Calculated properties

At the hybrid DFT (HSE06) level, trigonal Rb₂PdF₆ (space group P3̄m1) (lattice parameters set to K₂PdF₆ values) shows a calculated smallest direct gap of 4.671 eV. According to SCAN0, cubic AgICl₆ (space group Fm3̄m) has a calculated smallest direct gap of 2.651 eV. At the HLE17 level, rhombohedral RbSnP (space group R3m) shows a calculated smallest direct gap of 1.158 eV. According to HSEsol, rhombohedral NiWF₆ (space group R3̄) has a calculated smallest direct gap of 2.022 eV and a largest spin moment on one atom of 1.770 μB. At the DD-r2SCANH level, Mg2Al2O5 (space group Ima2) shows a calculated smallest direct gap of 7.012 eV. At the hybrid DFT (HSE06) level, monoclinic Cd₂Zn₂TeS₃ (space group Cm) shows a calculated smallest direct gap of 1.274 eV. According to r2SCAN0, rhombohedral InGa₅Sb₆ (space group R3) (ε_biax = +2% in the (0001) plane) has a calculated smallest direct gap of 1.085 eV. According to hybrid DFT (HSE06), tetragonal Ba₂PtSe (space group P4/mmm) has a calculated smallest direct gap of 1.683 eV and a hole mass (harmonic mean over directions) of 0.309 m_e. At the hybrid DFT (HSE06) level, CsMgAuTe2 (space group Cmme) shows a calculated smallest direct gap of 3.144 eV. According to DFT (LDA), trigonal Zn₃S₂Se (space group P31m) has a calculated smallest direct gap of 1.523 eV. At the DFT (r2SCAN) level, rhombohedral Zn₂SnSiO₆ (space group R3) shows a calculated smallest direct gap of 3.246 eV. At the DSH level, CdZn4S2Se3 (space group R3m) shows a calculated smallest direct gap of 2.855 eV.